Calculated properties

YAuSn (space group P63mc) / MACE-MPA-0 (machine-learned potential) / formation energy per atom -0.85 eV atom⁻¹
CuPtZr4 (space group I422, #97) / r2SCAN+rVV10 / formation energy per atom -0.49 eV atom⁻¹
In2LaNi4Sc (space group P-6m2, #187) / PET-OMat-S (machine-learned potential) / formation energy per atom -0.38 eV atom⁻¹
h-Al2Ti, [100]–[001] shear strain: +6.75% / DFT (LDA) (remark: without LO-TO splitting) / top zone-centre optical mode 400 1/cm